Calculated properties

When RuAl (space group Pm-3m) (in tension along [211], other stresses relaxed) is calculated with DFT-r2SCAN (remark: run without spin, though a magnetic state lies lower at the highest stress), the lowest phonon frequency at 10% tensile strain (small-supercell wavevectors, translational modes excluded, negative if imaginary) is 2.20 THz and the lowest phonon frequency at 12.5% tensile strain (small-supercell wavevectors, translational modes excluded, negative if imaginary) is 1.36 THz.
When the fragmentation of surface-bound MoO2(NH)Cl2 into surface-bound MoO2Cl2 and NH on the (001) face of beta-Mo2N terminated by molybdenum and nitrogen is calculated with rev-vdW-DF2 (remark: this method puts whole depositions too far uphill), the reaction energy with each species adsorbed separately is -1.49 eV.
We ran HSE06 on r²SCAN geometries on a Zn atom (bonded to 4 O at 1.89 to 2.17 Å) in amorphous InGaZnO4 of low density (5.24 g/cm³) (defect-free, quenched sample 3) (remark: such values missed their lab check; a learned potential made the glass) and found that its ⁶⁷Zn quadrupolar coupling constant C_Q is 30.3 MHz.
When an O atom (in C4H12NO3Si; bonded to C and O) of the adsorbed product of the step O-SiMe2(NMe2)* + O3 → O-SiMe2(NMeCH2-OOOH)* (earlier: SiMe2(NMe2)2 binds at O-H and loses NMe2 as HNMe2) on α-cristobalite SiO2(101) surface with 4.9 single silanol groups per nm² (surface concentration Γ = 0.61 nm⁻²) is calculated with r²SCAN ΔSCF on r²SCAN+rVV10 geometries (remark: its lab check passed, but had no case like this; the product may have lower forms; less sure, as electrons probably drifted into a level that the hole pulls down), the O 1s XPS peak position on a binding-energy scale zeroed at the adsorbate-free surface's vacuum level and calibrated with one measured line is 539.42 eV, the ΔBE(O 1s) vs. the substrate peak is 1.45 eV and the final-state (screening) contribution to the O 1s binding energy shift from the substrate line is -0.54 eV.
When gaseous [B(NHMe)3]2 is calculated with PBE0-D3(BJ), the dipole moment of the molecule, μ is 0.56 D, the HOMO level is -5.90 eV, the computed HOMO–LUMO gap is 5.66 eV, the vibrational zero-point energy is 894.4 kJ mol⁻¹, the entropy at 298 K and standard pressure is 639 J/(mol K) and the harmonic wavenumber of the strongest infrared band is 1565 cm-1.
When a C atom (in CO; bonded to O, and to 3 Co of the surface) of reacted Mo(CO)6 (split into C5MoO5 (on Co) and CO (on Co)) on clean Co(0001) (surface concentration Γ = 1.19 nm⁻²) is calculated with r²SCAN ΔSCF on r²SCAN+rVV10 geometries (remark: its lab check passed, but had no case like this; other products may be lower), the Fermi-referenced C 1s XPS binding energy calibrated to a single measured peak is 285.22 eV.
When the aqueous cleavage of the Si-H bond of Si(OH)-H on an edge of a ten-atom cage cut from silicon and capped with H, as on a (100) face (a cluster model of silicon) by HF2⁻ (3 further explicit waters, etchant at 1 mol/L, associative path) is calculated with ωB97M-V/C-PCM//B3LYP-D4 (remark: this method missed its lab check), the activation free energy at 25 °C (largest rise from the reactants or any earlier minimum) is 87.1 kJ mol⁻¹ and the log10 k (Eyring, per bond, k in s⁻¹, 25 °C, 1 M etchant) is -2.5.
We ran PBEsol on r²SCAN geometries on the model's 45 Ru atoms bonded to twelve Ru in the electrode in a stack of amorphous HfO2 between Ru(0001) electrodes (remark: atoms' shifts narrowly missed their lab check; one small model of the interface; the stack has a lower, rebuilt form) and found that its average initial-state Ru 3d core-electron binding energy shift (ΔCEBE) from the mean line in the electrode interior is 0.06 eV, its minimum initial-state Ru 3d core-level shift relative to the mean line inside the electrode is -0.04 eV and its max. initial-state Ru 3d BE shift vs. the mean BE inside the electrode is 0.20 eV.
We ran CCSD(T)//ωB97X-D3(BJ) on the gas-phase dissociative ionization e⁻ + InMe(OMe) → InMe + OCH3⁺ (rearranged) + 2 e⁻ (remark: not checked against measurements) and found that its Eth (thermochemical, 0 K) is 9.00 eV.
When the bond-breaking step that turns adsorbed (CH3)3CNH2 into adsorbed (CH3)3CNH plus hydrogen adatom on N/Ti-terminated TiN(100) is calculated with r²SCAN+rVV10//rev-vdW-DF2 (remark: the same calculation in rev-vdW-DF2 missed its lab check), the activation energy from the adsorbed reactant is 1.03 eV and the transition-state energy referenced to the vapor-phase reactant is -0.17 eV.
When polar Pca2₁ ZrO2 containing Ni on 3.12% of cation sites together with compensating O-site vacancies on 1.56% of O sites (0 GPa, one Zr31NiO63 quasirandom supercell, spatially uniform +P to −P switching, cross-plane oxygen motion through Pbcm) is calculated with DFT (LDA) (remark: the same calculation in r2SCAN+rVV10 missed its lab check; real films switch at far lower fields), the intrinsic coercive field from max. dE/dP along the path, forward switching is 13.9 MV/cm and the intrinsic coercive field for backward switching, from the steepest slope of the energy path is 13.9 MV/cm.
We ran rev-vdW-DF2//r²SCAN+rVV10 on the reaction H(surface) + 1/2 Br2(g) → Br(surface) + 1/2 H2(g) on Si0.5Ge0.5(100)-(2×1), with one H on each dimer atom, after replacing 6.5 H per nm² by Br (1.23 nm^2 surface supercell) (remark: r2SCAN+rVV10 missed its lab check on metals; one random arrangement of the alloy) and found that its ΔEr averaged over coverage from 0 to this value is -1.27 eV.
We ran RPBE//rev-vdW-DF2 on the CH3CH(CH2)CH3 adlayer on the Al-terminated Al3Ti(110) surface (cell cross-section 1.4 nm^2) (remark: not checked against measurements; at best metastable in rev-vdW-DF2; may be far too high, as forms that rebuild the surface were set aside) and found that its mean formation energy per adsorbate at 6.4 per nm², against CH4(g) and H2(g) is 5.03 eV.
When the reaction GeH3* + H* → GeH2* + H2(g) (elimination from an adsorbed fragment; the group's H leaves with the other site's H, and its Ge atom bonds to that site) at the two atoms of one dimer (Si-GeH3 and Si-H) on otherwise H-terminated Si(001)-(2×1) (periodic surface cell, 2.36 nm²) is calculated with HSE06-D3(BJ)//r²SCAN+rVV10 (remark: not checked against measurements; a lower path may exist; the saddle may be that of another motion), the activation energy is 2.82 eV and the barrier for the back reaction of the adsorbed products is 1.56 eV.
We ran rev-vdW-DF2 on an adlayer of atomic P on Mo/Si-terminated tetragonal MoSi2(110) (1.25 nm² cell) (remark: not checked against measurements; at best metastable in rev-vdW-DF2) and found that its mean formation energy per adsorbate at 16.8 per nm², against PH3(g) and H2(g) is -0.39 eV.
When B migration by the vacancy mechanism in cubic Sc2O3 (space group Ia-3) (path: the lowest for long-range travel, on Sc's site, paired with a vacancy of Sc, charge -3) is calculated with DFT-PBEsol (remark: a rival form or path lies close; not checked against measurements), the ΔVm (> 0 if the migration barrier rises under compression) is -0.9 Å^3, the lowest slope of migration energy vs. tensile biaxial strain in the (001) plane among hop orientations is -120 meV/%, the maximum ∂Em/∂ε_biax over orientations, (001) plane, tensile strain positive is 205 meV/%, the min. dE_m/dε over orientations (uniaxial stress ∥ [110], tensile ε > 0) is -61 meV/% and the upper limit over orientations of the slope of hopping barrier versus tensile strain, uniaxial loading along [110] is 103 meV/%.